## 2H-SiC, (10-10)-oriented surface, H-passivated thin film, t = 5.4 Å
PBE results
surface energy referenced to the bulk and molecular H2: -0.046 J/m2

## SiGe (Amm2), (010) surface, 13.9 Å film, hydrogen-capped
PBE results
surface energy referenced to the bulk and molecular H2: 0.211 J/m2

## GeSi2 (C2/c, no. 15), (0 0 1)-oriented surface, H-passivated thin film, t = 9.7 Å
PET-OMat-S (machine-learned potential) results
surface energy referenced to the bulk and molecular H2: 0.104 J/m2

## Ge, (0 0 1)-oriented surface, H-passivated thin film, t = 8.6 Å
SevenNet-0 (machine-learned potential) results
surface energy referenced to the bulk and molecular H2: 0.368 J/m2

## Si3GeSn2 (Cm), (010) surface, 6.2 Å film, hydrogen-capped
PET-OMAD-S (machine-learned potential) results
surface energy referenced to the bulk and molecular H2: 0.215 J/m2

## Si2GeSn (P3m1, no. 156), (11-20)-oriented surface, H-passivated thin film, t = 8.2 Å
MACE-MPA-0 (machine-learned potential) results
surface energy referenced to the bulk and molecular H2: 0.175 J/m2

## C (Fd-3m, no. 227), (1 1 1)-oriented surface, H-passivated thin film, t = 8.2 Å
MACE-MPA-0+D3(BJ) (machine-learned potential) results
surface energy referenced to the bulk and molecular H2: -1.551 J/m2

## SnSi2Ge3 (P3m1, no. 156), (11-20)-oriented surface, H-passivated thin film, t = 6.2 Å
LDA results
remark: doubtful: it includes the strain energy of another functional's geometry
surface energy referenced to the bulk and molecular H2: 0.091 J/m2

## Ge3Si (C2/m, no. 12), (1 0 0)-oriented surface, H-passivated thin film, t = 6.5 Å
vdW-DF results
remark: doubtful: it includes the strain energy of another functional's geometry
surface energy referenced to the bulk and molecular H2: 0.288 J/m2

## Sn3Ge (P3m1, no. 156), (11-20)-oriented surface, H-passivated thin film, t = 4.5 Å
PBE results
surface energy referenced to the bulk and molecular H2: 0.389 J/m2

## SnSiGe2 (Pmn2_1, no. 31), (1 0 0)-oriented surface, H-passivated thin film, t = 10.3 Å
PBE results
remark: doubtful: it includes the strain energy of another functional's geometry
surface energy referenced to the bulk and molecular H2: 0.276 J/m2

## SiSn (Imm2, no. 44), (0 1 0)-oriented surface, H-passivated thin film, t = 11.1 Å
r2SCAN results
surface energy referenced to the bulk and molecular H2: 0.228 J/m2

## GeSi3 (P3m1, no. 156), (11-20)-oriented surface, H-passivated thin film, t = 7.7 Å
PBEsol results
surface energy referenced to the bulk and molecular H2: 0.222 J/m2

## Ge2Si (P3m1, no. 156), (11-20)-oriented surface, H-passivated thin film, t = 4.0 Å
PBEsol results
surface energy referenced to the bulk and molecular H2: 0.274 J/m2

## zinc blende SnGe, (1 1 0)-oriented surface, H-passivated thin film, t = 8.6 Å
MACE-MPA-0 (machine-learned potential) results
surface energy referenced to the bulk and molecular H2: 0.374 J/m2

## SnGe3 (Pmn2_1, no. 31), (1 0 0)-oriented surface, H-passivated thin film, t = 4.2 Å
PBE results
surface energy referenced to the bulk and molecular H2: 0.350 J/m2

## SnGeSi (C2/m, no. 12), (0 0 1)-oriented surface, H-passivated thin film, t = 16.0 Å
r2SCAN+D3(BJ) results
remark: doubtful: it includes the strain energy of another functional's geometry
surface energy referenced to the bulk and molecular H2: 0.702 J/m2

## hexagonal diamond Sn (P6_3/mmc, no. 194), (0001)-oriented surface, H-passivated thin film, t = 3.8 Å
PBE results
remark: doubtful: it includes the strain energy of another functional's geometry
surface energy referenced to the bulk and molecular H2: 0.345 J/m2

## GeSi5 (Imm2, no. 44), (1 0 0)-oriented surface, H-passivated thin film, t = 7.7 Å
WC results
remark: doubtful: it includes the strain energy of another functional's geometry
surface energy referenced to the bulk and molecular H2: 0.135 J/m2

## Ge7Si (C2/m, no. 12), (0 0 1)-oriented surface, H-passivated thin film, t = 8.0 Å
PBE+D3 results
remark: doubtful: it includes the strain energy of another functional's geometry
surface energy referenced to the bulk and molecular H2: 0.465 J/m2

## SnSi2 (P3m1, no. 156), (11-20)-oriented surface, H-passivated thin film, t = 6.2 Å
r2SCAN+D3(BJ) results
remark: doubtful: it includes the strain energy of another functional's geometry
surface energy referenced to the bulk and molecular H2: 0.257 J/m2

## Si, (1 1 1)-oriented surface, H-passivated thin film, t = 6.3 Å
LDA results
surface energy referenced to the bulk and molecular H2: 0.111 J/m2

## SnGeSi4 (Imm2, no. 44), (0 1 0)-oriented surface, H-passivated thin film, t = 4.0 Å
PW91 results
remark: doubtful: it includes the strain energy of another functional's geometry
surface energy referenced to the bulk and molecular H2: 0.073 J/m2

## SnSi3 (Fmm2, no. 42), (0 1 0)-oriented surface, H-passivated thin film, t = 4.8 Å
PBEsol results
remark: doubtful: it includes the strain energy of another functional's geometry
surface energy referenced to the bulk and molecular H2: 0.311 J/m2